Simulation summary

Within hybrid DFT (HSE06), CuCd2InSe4 in I-42m is found to have a magnetic moment of 0.00 μB per atom. Within r2SCAN+rVV10, KLaW2O8 in C2/m is found to have a D_calc of 6.57 g/cm³, an energy relative to competing phases of -27 meV per atom and an atomization energy per atom of 6.53 eV atom⁻¹. Within r2SCANh, Mn2P2Sr in No. 139 is found to have a computed direct band gap of 1.46 eV, a D_calc of 4.22 g/cm³ and an energy relative to competing phases of 23 meV per atom. Within DFT (r2SCAN), the (0001) face of Al2C4Ga2Zr in No. 164 is found to have a specific surface energy of 0.52 J/m2.